Formula	Space group	System	Method	Remark	Result	experiment
ordered ZnSe₀.₂₅S₀.₇₅	#215	point defect Sc(Zn), alloy with an ordered atomic arrangement	DD-RSH-CAM	less sure for a partly filled d or f shell; a lower state may be missing; a charge may not be stable; this method missed its lab check	charge-state transition level (1+/0) referenced to the VBM 3.39 eV; charge-state transition level (1+/0) under the CBM 0.31 eV; charge-state transition level (0/1-) referenced to the VBM 3.45 eV; charge-state transition level (0/1-) under the CBM 0.25 eV	-
4H-silicon carbide	-	nearest-neighbor S(C)–V(Si) pair, minimum-energy configuration at every charge state	r2SCAN meta-GGA	the spin is unsure; its two charges lie on unlike sites or axes; not checked against measurements	charge-state transition level (1+/0) referenced to the VBM 0.92 eV; shift per unit pressure of the (+1/0) defect level measured from the valence band edge, E_T − E_V -4 meV/GPa; pressure coefficient of the depth of the (+1/0) charge transition level below the conduction band edge 6 meV/GPa	-
rhombohedral lanthanum aluminate	#167	point defect Fe(Al), minimum-energy configuration at every charge state	r2SCAN meta-GGA	not checked against measurements	charge-state transition level (0/1-) referenced to the VBM 3.15 eV	-
Ge4Se3S	P-1	Ti on Ge's site, an ordered alloy, on the 2i site with 1 S + 2 Se neighbours at a mean 2.53 Å	HSE06 hybrid DFT	less sure for a partly filled d or f shell; a charge may not be stable; this method missed its lab check	charge-state transition level (0/2-) referenced to the VBM 1.40 eV; charge-state transition level (0/2-) under the CBM 0.07 eV	-
wurtzite aluminum nitride	#186	nearest-neighbor Be(Al)–Ti(Al) pair, minimum-energy configuration at every charge state	r2SCAN meta-GGA	not checked against measurements	charge-state transition level (0/1-) referenced to the VBM 3.72 eV; shift per unit pressure of the (0/-1) defect level measured from the valence band edge, E_T − E_V 13 meV/GPa; pressure coefficient of the depth of the (0/-1) charge transition level below the conduction band edge 29 meV/GPa	-
zinc-blende gallium arsenide	#216	point defect Sn(As)	DD-RSH-CAM	spin-orbit coupling matters here, and is left out; a charge may not be stable; this method missed its lab check	charge-state transition level (1+/0) referenced to the VBM 0.32 eV; charge-state transition level (1+/0) under the CBM 1.25 eV; charge-state transition level (0/1-) referenced to the VBM 0.40 eV; charge-state transition level (0/1-) under the CBM 1.18 eV	GaAs (F-43m): defect level below the conduction band 0.00582 eV (for Sn, donor), defect level below the conduction band 0.006 eV (for Sn, simple donor), defect level above the valence band 171 meV (for Sn, acceptor, As site); GaAs (zincblende, F-43m): defect level above the valence band 167 meV (for Sn, acceptor)
diamond-cubic germanium	#227	nearest-neighbor Bi(Ge)–C(Ge) pair, M_tot = 1 μ_B at q = 0, M_tot = 0 μ_B at q = -1	HISS	this method missed its lab check	charge-state transition level (0/1-) referenced to the VBM 0.91 eV; charge-state transition level (0/1-) under the CBM 0.15 eV	-
Co atom inserted into amorphous Al₂SiO₅	-	most stable site in each amorphous cell, cell-averaged	r2SCAN+rVV10 on r2SCAN geometries	not checked against measurements; a learned potential made the glass	charge-state transition level (2+/1+) referenced to the VBM 2.32 eV; charge-state transition level (1+/1-) referenced to the VBM 3.38 eV	-
corundum-type gallium oxide	-	point defect Be(Ga)	r2SCAN with HSE06 band edges	may be too deep; the host's gap may be too narrow; the carriers probably lie mostly on the host's atoms; this method missed its lab check	charge-state transition level (2+/1+) referenced to the VBM 0.91 eV; charge-state transition level (2+/1+) under the CBM 3.73 eV; charge-state transition level (1+/1-) referenced to the VBM 1.17 eV; charge-state transition level (1+/1-) under the CBM 3.47 eV	-
HfZrO4	Pc	W on Hf's site next to interstitial H, net spin 0 μB at charge +3 and 1 μB at charge +2	HISS	the pair isn't bound at some charges; this method missed its lab check	charge-state transition level (3+/2+) referenced to the VBM 3.26 eV; charge-state transition level (3+/2+) under the CBM 3.24 eV	-
ordered Mg₀.₇₅Cd₀.₂₅Te	#215	point defect Fᵢ, alloy with an ordered atomic arrangement	DD-RSH-CAM	a lower state may be missing; spin-orbit coupling matters here, and is left out; this method missed its lab check	charge-state transition level (1+/1-) referenced to the VBM 0.81 eV; charge-state transition level (1+/1-) under the CBM 2.55 eV	-
ordered Mg₀.₁₂₅Zn₀.₈₇₅Se	#216	point defect I(Se), ordered alloy, 16e Wyckoff site, 4-fold Zn coordination, average bond length 2.47 Å	r2SCAN with HSE06 band edges + a hydrogenic model with r2SCAN's band mass	the host's gap may be too narrow; this method missed its lab check	charge-state transition level (1+/0) referenced to the VBM 2.47 eV; charge-state transition level (1+/0) under the CBM 0.02 eV	-
ordered PbZr₀.₅Ti₀.₅O₃	#160	point defect Coᵢ	HSE06 hybrid DFT	a lower state may be missing; less sure for a partly filled d or f shell; the host's gap is unsure; this method missed its lab check	charge-state transition level (3+/2+) referenced to the VBM 1.31 eV; charge-state transition level (3+/2+) under the CBM 2.61 eV; charge-state transition level (2+/1+) referenced to the VBM 2.46 eV; charge-state transition level (2+/1+) under the CBM 1.46 eV	-
wurtzite zinc oxide	#186	point defect Fe(Zn), M_tot = 5 μ_B at q = +1, M_tot = 4 μ_B at q = 0	HSE06 hybrid DFT	-	charge-state transition level (1+/0) referenced to the VBM 2.50 eV; charge-state transition level (1+/0) under the CBM 0.04 eV	ZnO (P63mc): defect level below the conduction band 1.4 eV (single crystal, for Fe, deep donor, Fe3+ to conduction band, optical ionisation threshold)
extra Co atom in organosilicate glass (SiCOH) with CH₂ as a quarter of its bridges	-	most stable site in each amorphous cell, cell-averaged	r2SCAN+rVV10 on r2SCAN geometries	not checked against measurements; the glass is a bond-switching model	charge-state transition level (2+/1+) referenced to the VBM 0.71 eV; charge-state transition level (1+/0) referenced to the VBM 2.85 eV; charge-state transition level (0/1-) referenced to the VBM 3.93 eV	-
ordered Mg₀.₅Zn₀.₅O	#26	point defect Re(Mg), alloy with an ordered atomic arrangement	DD-RSH-CAM	spin-orbit coupling matters here, and is left out; less sure for a partly filled d or f shell; the host's gap may be too wide	charge-state transition level (1+/0) referenced to the VBM 4.81 eV; charge-state transition level (1+/0) under the CBM 0.92 eV; charge-state transition level (0/1-) referenced to the VBM 5.61 eV; charge-state transition level (0/1-) under the CBM 0.12 eV	-
extra Ni atom in amorphous hydrogenated SiC (SiC:H) containing 42% H	-	most stable site in each amorphous cell, cell-averaged	PBEsol on r2SCAN geometries	not checked against measurements; the glass is a bond-switching model; inside a band	charge-state transition level (2+/0) referenced to the VBM -0.04 eV	-
B-Nb2O5	C2/c	Co on Nb's site	r2SCAN with HSE06 band edges	less sure for a partly filled d or f shell; the host's gap is unsure; this method missed its lab check	charge-state transition level (5+/3+) referenced to the VBM 0.85 eV; charge-state transition level (5+/3+) under the CBM 3.21 eV; charge-state transition level (3+/1+) referenced to the VBM 1.17 eV; charge-state transition level (3+/1+) under the CBM 2.90 eV; charge-state transition level (1+/0) referenced to the VBM 1.18 eV; charge-state transition level (1+/0) under the CBM 2.88 eV	-
magnesium aluminate spinel	-	point defect Sb(Mg)	HSE06 hybrid DFT	the host's gap may be too narrow	charge-state transition level (3+/2+) referenced to the VBM 2.38 eV; charge-state transition level (3+/2+) under the CBM 4.81 eV; charge-state transition level (2+/1+) referenced to the VBM 2.76 eV; charge-state transition level (2+/1+) under the CBM 4.42 eV; charge-state transition level (1+/0) referenced to the VBM 5.40 eV; charge-state transition level (1+/0) under the CBM 1.78 eV	-
an adatom of Ge on free-standing monolayer 2H-MoTe2	-	-	rev-vdW-DF2	such values missed their lab check	charge-state transition level (2+/1+) referenced to the VBM 0.01 eV; charge-state transition level (2+/1+) under the CBM 1.10 eV; charge-state transition energy E(+2/+1) on the absolute vacuum scale -5.07 eV; charge-state transition level (1+/0) referenced to the VBM 0.45 eV; charge-state transition level (1+/0) under the CBM 0.66 eV; charge-state transition energy E(+1/0) on the absolute vacuum scale -4.63 eV	-
wurtzite GaN	P63mc	Cd on Ga's site next to Fe on Ga's site, in its lowest form at each charge	r2SCAN meta-GGA	its two charges lie on unlike sites or axes; not checked against measurements	charge-state transition level (0/1-) referenced to the VBM 0.74 eV; shift per unit pressure of the (0/-1) defect level measured from the valence band edge, E_T − E_V 9 meV/GPa; pressure coefficient of the depth of the (0/-1) charge transition level below the conduction band edge 26 meV/GPa	-
cubic SrTiO3	Pm-3m	Rh on Ti's site	G0W0@r2SCAN + r2SCAN relaxation energies	less sure for a partly filled d or f shell; the host's gap is unsure; not converged with the cell's size; not checked against measurements	charge-state transition level (0/1-) referenced to the VBM 1.28 eV	-
zinc-blende gallium phosphide	-	point defect Nb(Ga), minimum-energy configuration at every charge state	DD-r2SCAN	not checked against measurements	charge-state transition level (1+/0) referenced to the VBM 0.50 eV; shift per unit pressure of the (+1/0) defect level measured from the valence band edge, E_T − E_V -5 meV/GPa; pressure coefficient of the depth of the (+1/0) charge transition level below the conduction band edge -12 meV/GPa	-
luzonite Ga3AlAs4	P-43m	Ag on Al's site, an ordered alloy	DD-RSH-CAM	less sure for a partly filled d or f shell	charge-state transition level (0/1-) referenced to the VBM 0.47 eV; charge-state transition level (0/1-) under the CBM 1.42 eV; charge-state transition level (1-/2-) referenced to the VBM 0.81 eV; charge-state transition level (1-/2-) under the CBM 1.08 eV	-
rhombohedral bismuth telluride	#166	point defect Sb(Te), at the 6c lattice site, which has 3 bismuth and 2 tellurium atoms as neighbours (mean distance 3.36 Å)	DD-RSH-CAM + a hydrogenic model with r2SCAN's band mass	spin-orbit coupling matters here, and is left out; this method missed its lab check	charge-state transition level (0/1-) referenced to the VBM 0.00 eV; charge-state transition level (0/1-) under the CBM 0.70 eV	-
ordered Sc₀.₁₂₅Al₀.₈₇₅N	#8	point defect Pdᵢ, alloy with an ordered atomic arrangement	r2SCAN with HSE06 band edges	a lower state may be missing; less sure for a partly filled d or f shell; an unsure finite-size correction; the carriers may be the host's own; a charge may not be stable; the host's gap may be too narrow	charge-state transition level (4+/3+) referenced to the VBM 0.53 eV; charge-state transition level (4+/3+) under the CBM 4.81 eV	-
c-indium oxide	-	nearest-neighbor Mg(In)–V(In) pair, minimum-energy configuration at every charge state	r2SCAN meta-GGA	not checked against measurements	charge-state transition level (0/1-) referenced to the VBM 0.85 eV; shift per unit pressure of the (0/-1) defect level measured from the valence band edge, E_T − E_V -11 meV/GPa; pressure coefficient of the depth of the (0/-1) charge transition level below the conduction band edge 45 meV/GPa	-
ordered AlSb₀.₅As₀.₅	#115	point defect Fᵢ, alloy with an ordered atomic arrangement	G0W0@r2SCAN + r2SCAN+rVV10 relaxation energies	not converged with the cell's size; a lower state may be missing; spin-orbit coupling matters here, and is left out; a charge may not be stable; not checked against measurements	charge-state transition level (1+/0) referenced to the VBM 0.18 eV	-
IGZO	#10	nearest-neighbor Ga(Zn)–V(In) pair, with an ordered cation distribution, In sublattice site surrounded by 6 O at 2.19 Å on average, net spin moment 1 μB when the charge is +1 and 2 μB when it is 0, in a metastable geometry when it is +1	HSE06 hybrid DFT	may be a broken-symmetry spin state; one charge is never the lowest (negative U); the same atoms are lower as another defect	charge-state transition level (1+/0) referenced to the VBM 0.53 eV; charge-state transition level (1+/0) under the CBM 2.49 eV	-
alpha-quartz germanium dioxide	-	point defect Rh(Ge)	DD-RSH-CAM	not converged with the cell's size; less sure for a partly filled d or f shell; an unsure finite-size correction; the carriers may be the host's own; a charge may not be stable; the host's gap may be too wide	charge-state transition level (5+/4+) referenced to the VBM 1.04 eV; charge-state transition level (5+/4+) under the CBM 7.34 eV	-
HfSiO4	I41/amd	Ag on Si's site	G0W0@r2SCAN + r2SCAN relaxation energies	less sure for a partly filled d or f shell; the host's gap may be too narrow; not converged with the cell's size; not checked against measurements	charge-state transition level (1+/0) referenced to the VBM 1.34 eV; charge-state transition level (0/1-) referenced to the VBM 2.26 eV; charge-state transition level (1-/2-) referenced to the VBM 3.41 eV; charge-state transition level (2-/3-) referenced to the VBM 4.62 eV	-
wurtzite cadmium sulfide	-	point defect Pt(Cd)	r2SCAN+rVV10 with HSE06 band edges	spin-orbit coupling matters here, and is left out; less sure for a partly filled d or f shell	charge-state transition level (1+/0) referenced to the VBM 0.88 eV; charge-state transition level (1+/0) under the CBM 1.34 eV; charge-state transition level (0/1-) referenced to the VBM 1.73 eV; charge-state transition level (0/1-) under the CBM 0.50 eV	-